Calculated properties

| formula | space group | functional | result | experiment |
|---|---|---|---|---|
| Bi4O5S | Pmn21 | r2SCAN+rVV10 | density 9.14 g/cm³; cohesive energy 3.92 eV/atom; states at Fermi level 0.042 per eV per atom | - |
| Mn2CoGe2 | P-6m2 | DFT (r2SCAN) | density 7.14 g/cm³; cohesive energy 3.95 eV/atom; states at Fermi level 0.412 per eV per atom | - |
| ferrous titanate (FeTiO3) | Cmcm | r2SCAN+U | density 5.10 g/cm³; energy above competing phases 116 meV/atom | FeTiO3 (ilmenite, R-3): density 4.7 g/cm³ |
| ordered HfBr1.5Cl1.5 | Cm | r2SCAN+rVV10 | density 5.35 g/cm³; energy above competing phases 43 meV/atom; cohesive energy 4.46 eV/atom | - |